First-principles data

With scalar-relativistic Hartree-Fock, we obtain for the Ca + Cd system (two neutral atoms in free space) (lowest-energy state found, separate α and β spatial orbitals) (remark: unlike r2SCAN's) a number of unpaired electrons (n_α − n_β) at r = 0.45 Å of 2 and a number of unpaired electrons (n_α − n_β) at r = 2.6 Å of 2. Calculations on Si self-diffusion along the Σ9 (221)[1-10] symmetric tilt grain boundary in diamond-cubic Si (defect charge 0) with DFT-PBEsol (remark: not checked against measurements; a lower path may exist) yield a Si SIA migration energy along [1-10] of 0.44 eV and a Si SIA migration energy along [11-4] of 1.31 eV. With r2SCAN molecular dynamics, we obtain for the recoil ejection of OH from the surface of α-quartz SiO2(0001) with 9.7 geminal silanols per nm² (recoil group: whole OH, direction: outward normal, surface attachment: 1 O-Si bond, depth of group's O below highest atom: 0.01 Å, cell: 1.44 nm², temperature: 0 K) (remark: not checked against measurements) an estimated residual outward kinetic energy of OH after escape, for a recoil energy of 8.136 eV of 0.39 eV and an estimated residual outward kinetic energy of OH after escape, for a recoil energy of 9.208 eV of 1.62 eV. Calculations on CH adsorbed on Ru(0001) already carrying 3.9 CO adsorbates per square nanometre (supercell area of 1.02 nm²) with r2SCAN+rVV10//rev-vdW-DF2 (remark: the same calculation in rev-vdW-DF2 missed its lab check on clean surfaces) yield a formation energy relative to CH4(g) and H2(g) of 0.57 eV and a shift in adsorption energy vs. the clean surface (positive if weaker) of 0.12 eV. With LAK on r2SCAN geometries, we obtain for an O atom (bonded to 2 In, 1 Ga and 1 Zn; 3.53 Å from the defect) at an O vacancy (charge 0; the missing O was bonded to 1 In and 3 Ga; nearest metals Ga at 1.8 Å, Ga at 2.3 Å, Ga at 2.3 Å, In at 2.4 Å and Ga at 3.6 Å) in amorphous-phase InGaZnO4 (remark: such values missed their lab check; a learned potential made the glass; it may ionize in a larger cell) a ¹⁷O quadrupole coupling C_Q (eQV_zz/h) of -2.79 MHz. Calculations on the Σ35 (513)[11-2] symmetric tilt grain boundary in fluorite CoSi2 with PBEsol + Landauer transport (remark: the same calculation in r2SCAN missed its lab check on pure metals' clean boundaries) yield a resistance-area product of 2.76 fΩ m², an average electron reflection coefficient of 69.1 % and a specific Landauer conductance (per unit area) of 0.2503 ×10¹⁵ S/m². Calculations on a C atom (in C2H6Ga; bonded to 3 H and Ga; one of 2 alike) of reacted GaMe3 (split into C2H6Ga (on F) and CH3 (on Al)) on amorphous Al2O3 with 7.2 F atoms/nm² (areal coverage of 0.90 per square nanometer) with PBEsol ΔSCF on r2SCAN+rVV10 geometries (remark: not checked against measurements; one small patch, and a learned potential made the glass; the surface is metastable, as it has a lower form; other products may be lower) yield a shift in carbon 1s binding energy from that of carbon bonded to 3 H and Ga in trimethylgallium vapour of 1.26 eV. Calculations on TeOCl⁻ formation by electron attachment to gas-phase TeOCl2 with loss of a neutral chlorine atom with CCSD(T)//ωB97X-D3(BJ) (remark: not checked against measurements; a ground state's spin is unsure) yield a thermodynamic threshold (T = 0 K) of 0.40 eV. With B2GP-PLYP-D3(BJ)//ωB97X-D3(BJ), we obtain for e + Te(OH) → Te+ + OH- + e (ion-pair production, gas phase) (remark: not checked against measurements) a thermodynamic threshold (T = 0 K) of 9.73 eV. Calculations on the reaction MoHOCl2* → MoOCl2* + H* on Mo(110) with harmonic transition-state theory on rev-vdW-DF2 (remark: this method missed its lab check on barriers; a pose with a barely broken bond is lower; only an estimate, as no saddle converged) yield a log10 of the forward rate constant in s⁻¹ at 200 °C of 12.7, a log10 of the forward rate constant in s⁻¹ at 300 °C of 12.8 and a log10 of the forward rate constant in s⁻¹ at 400 °C of 12.9. Calculations on the reaction Si-N + HF → Si-F + H-N of one molecule with one Si-N bond in vitreous Si3N4 (one bond chosen for a low-lying TS, d(Si–N) = 1.66 Å, ∠Si–N–Si = 113° and 121° from this bond, 4 N on the attacked Si, 3 Si on the leaving N) with transition-state theory on r2SCAN+rVV10 (remark: not checked against measurements; a learned potential made the glass; the attacked bond doesn't fully break; no tunnelling or back reaction) yield a base-10 logarithm of the ZPE-inclusive rate prefactor in s⁻¹ at 25 °C of 13.6, a log10 of the rate constant in s⁻¹ from the pre-reaction complex at 400 °C of 10.6, a base-10 logarithm of the per-bond reaction rate in s⁻¹ under equilibrium with the gas phase (p = 1 bar, T = 400 °C) of 8.1, a base-10 logarithm of the ZPE-inclusive rate prefactor in s⁻¹ at 400 °C of 12.9, a log10 of the rate constant in s⁻¹ from the pre-reaction complex at 900 °C of 11.4 and a base-10 logarithm of the per-bond reaction rate in s⁻¹ under equilibrium with the gas phase (p = 1 bar, T = 900 °C) of 7.1. With DFT-PBEsol, we obtain for the band of the bend of OH bonded to Hf (3 modes per cell) on hydroxylated (-111) face of monoclinic-phase HfO2 with singly coordinated OH at 2.3 nm⁻² and bridging OH at 2.3 nm⁻² (1.3 nm² surface cell) (remark: such values missed their lab check in r2SCAN+rVV10) an ω_harm (intensity-weighted mean) of 688 cm⁻¹. Calculations on a single Cu adatom at a B-type step on Cu(111) with Al in every other edge site with r2SCAN+rVV10 (remark: this method missed its lab check on metal adatoms; the added element's arrangement is assumed) yield a step-foot adsorption energy, E_ads = E(slab+atom) − E(slab) − E(atom) of -3.848 eV. With PBEsol (partly with r2SCAN force constants) + T-matrix and Boltzmann transport, we obtain for a vanadium-on-Al substitution in wurtzite AlN (q = +2, n_def = 1 × 10²⁰ cm⁻³, no scattering by free carriers) (remark: the same calculation in r2SCAN missed its lab check on dopants that give free carriers; the defect's scattering is probably a little low) an average rate of phonon scattering by defects at 2 THz from bond-stiffness changes alone of 0.21 ns⁻¹, an average rate of phonon scattering by defects at 3 THz from bond-stiffness changes alone of 1.0 ns⁻¹, an average rate of phonon scattering by defects at 4 THz from bond-stiffness changes alone of 2.9 ns⁻¹, an average rate of phonon scattering by defects at 6 THz from bond-stiffness changes alone of 15 ns⁻¹, an average rate of phonon scattering by defects at 8 THz from bond-stiffness changes alone of 47 ns⁻¹ and an average rate of phonon scattering by defects at 12 THz from bond-stiffness changes alone of 90 ns⁻¹. With r2SCAN+rVV10, we obtain for the reaction Si-C + HF → Si-F + H-C of one molecule with one Si-C bond in amorphous SiCN:H dielectric whose H atomic fraction is 21% (represented by Si46N32C26H28) (at one 1.91 Å bond picked as typical, with the attacked Si bonded to 2 N and 2 C, and the leaving C to 4 Si at angles of 98°, 118° and 137° to the bond, at the transition state) (remark: the glass is a bond-switching model) a Bader charge on Si at the site of attack of 2.84 e, an atoms-in-molecules (AIM) net charge of the leaving carbon of -2.54 e, an AIM charge on the fluorine atom from the reactant molecule of -0.80 e and a QTAIM charge of the transferred H atom of 0.44 e. With scalar-relativistic LDA, we obtain for the Tc + Ru system (two neutral atoms in free space) (lowest electronic state found, relative to the separated-atom limit) (remark: not checked against measurements) a pair potential V(r) at r = 0.7 Å of 905.6 eV, a pair potential V(r) at r = 0.8 Å of 525.1 eV, a pair potential V(r) at r = 0.9 Å of 303.4 eV, a pair potential V(r) at r = 1 Å of 177.1 eV, a pair potential V(r) at r = 1.1 Å of 103.2 eV and a pair potential V(r) at r = 1.2 Å of 58.66 eV. With rev-vdW-DF2, we obtain for SiH3(NiPr2) adsorbed on Ir(111)-(2×2)-O with 0.25 ML O in fcc hollows (molecular adsorption, coverage 0.98 nm⁻²) (remark: not checked against measurements; at best metastable, as a reacted form is lower in r2SCAN+rVV10) an energy of adsorption, negative when adsorption is favorable of -0.76 eV. With ωB97M-V/SMD//B3LYP-D4, we obtain for the aqueous SiH(NH2)2-NHSiH3 + HF2⁻ reaction (Si–N cleavage, cluster model of hydrogen-rich nitride or polysilazane) (3 additional explicit water molecules, 1 M etchant, associative mechanism) (remark: this method missed its lab check; probably overstates the barrier, as another protonated group would leave first; ωB97M-V's Si-N barriers are far below those from measured etch rates) a ΔG‡ at 25 °C (maximum rise in G from the reactants or any prior minimum) of 66.8 kJ mol⁻¹ and a decadic logarithm of the Eyring–Polanyi rate per bond in s⁻¹ at 25 °C with etchant at 1 mol dm⁻³ of 1.1. With scalar-relativistic r2SCAN, we obtain for an isolated pair of neutral P and Cl atoms (lowest electronic state found) a splitting between the two lowest-energy electron configurations found (R = 0.15 Å) of 0.19 eV, a splitting between the two lowest-energy electron configurations found (R = 0.4 Å) of 0.31 eV, a splitting between the two lowest-energy electron configurations found (R = 0.5 Å) of 0.98 eV, a splitting between the two lowest-energy electron configurations found (R = 0.6 Å) of 0.84 eV, a splitting between the two lowest-energy electron configurations found (R = 0.7 Å) of 0.71 eV and a splitting between the two lowest-energy electron configurations found (R = 0.8 Å) of 0.08 eV. Calculations on the reaction In* + 3 Hacac(g) → In vacancy holding 3 H + In(acac)3(g) at a top In atom (originally bonded to 5 O) on bare bixbyite-type In2O3(111) (1.78 nm² supercell) with r2SCAN+rVV10 (remark: this method missed its lab check on which materials etch) yield an overall reaction energy per atom removed of -1.12 eV. With DFT-PBEsol, we obtain for monoclinic P21/c HfO2 with uncompensated V_O on 3.12% of the O sites (unstrained Hf32O62 supercell) (remark: not checked against measurements) a relative energy with respect to the ferroelectric Pca2_1 phase of -51.3 meV per formula unit.